DFT results

| compound | symmetry | case | theory | remark | result |
|---|---|---|---|---|---|
| BiCd4O(BO3)3(2 0 -1) surface | Cm | - | band alignment (HSE06, as a correction to r2SCAN) | - | E_CBM − E_CBM(GaN) at the HSE06 level 0.45 eV; E_v(GaN) − E_v at the HSE06 level -0.08 eV; minimum carrier injection barrier from GaN at the lowest-energy surface in HSE06 -0.08 eV |
| strontium metavanadate(0 0 1) surface | Pnma | - | band alignment (HSE06, as a correction to r2SCAN) | - | E_CBM − E_CBM(GaN) at the HSE06 level -0.56 eV; E_v(GaN) − E_v at the HSE06 level 1.86 eV; minimum carrier injection barrier from GaN at the lowest-energy surface in HSE06 -0.56 eV |
| SrNb2O4(0 0 1) surface | Pbcm | against: GaN | band alignment (HSE06, as a correction to r2SCAN) | - | E_CBM − E_CBM(GaN) at the HSE06 level 1.65 eV; E_v(GaN) − E_v at the HSE06 level -2.99 eV; minimum band offset relative to GaN (HSE06) -2.99 eV |
| cadmium pyrovanadate(1 1 0) surface | C2/m | - | band alignment (HSE06, as a correction to r2SCAN) | - | E_CBM − E_CBM(GaN) at the HSE06 level -0.83 eV; E_v(GaN) − E_v at the HSE06 level 1.73 eV; minimum carrier injection barrier from GaN at the lowest-energy surface in HSE06 -0.83 eV |
| Sr2LaSbO6(0 0 1) surface | P21/c | - | band alignment (HSE06, as a correction to r2SCAN) | edges about 1.0 eV deeper on a face of like energy | E_CBM − E_CBM(GaN) at the HSE06 level 3.15 eV; E_v(GaN) − E_v at the HSE06 level -0.76 eV; minimum carrier injection barrier from GaN at the lowest-energy surface in HSE06 -0.76 eV |
| Ca4TbO(BO3)3 | Cm | (010) surface | band alignment (HSE06, as a correction to r2SCAN) | from the mean of two faces 0.7 eV apart; a learned potential puts a cut that couldn't be used 0.31 J/m² lower; 4f levels left out | E_CBM − E_CBM(GaN) at the HSE06 level 2.47 eV; E_v(GaN) − E_v at the HSE06 level 0.56 eV; minimum carrier injection barrier from GaN at the lowest-energy surface in HSE06 0.56 eV |
| xenotime-type scandium arsenate(1 0 0) surface | - | - | band alignment (HSE06, as a correction to r2SCAN) | - | E_CBM − E_CBM(GaN) at the HSE06 level 0.02 eV; E_v(GaN) − E_v at the HSE06 level 2.87 eV; minimum carrier injection barrier from GaN at the lowest-energy surface in HSE06 0.02 eV |
| tetragonal zircon bismuth vanadate(1 0 0) surface | - | - | band alignment (HSE06, as a correction to r2SCAN) | - | E_CBM − E_CBM(GaN) at the HSE06 level -1.11 eV; E_v(GaN) − E_v at the HSE06 level 1.78 eV; minimum carrier injection barrier from GaN at the lowest-energy surface in HSE06 -1.11 eV |
| Cd2SnO4 | Pbam | (010) surface | band alignment (HSE06, as a correction to r2SCAN) | - | E_CBM − E_CBM(GaN) at the HSE06 level -1.68 eV; E_v(GaN) − E_v at the HSE06 level 0.53 eV; minimum carrier injection barrier from GaN at the lowest-energy surface in HSE06 -1.68 eV |
| LaY7O12(0 1 1) surface | C2/c | - | band alignment (HSE06, as a correction to r2SCAN) | - | E_CBM − E_CBM(GaN) at the HSE06 level 2.12 eV; E_v(GaN) − E_v at the HSE06 level 0.29 eV; minimum carrier injection barrier from GaN at the lowest-energy surface in HSE06 0.29 eV |
| CaY2O4(0 0 1) surface | Pnma | against: GaN | band alignment (HSE06, as a correction to r2SCAN) | - | E_CBM − E_CBM(GaN) at the HSE06 level 1.72 eV; E_v(GaN) − E_v at the HSE06 level 0.40 eV; minimum carrier injection barrier from GaN at the lowest-energy surface in HSE06 0.40 eV |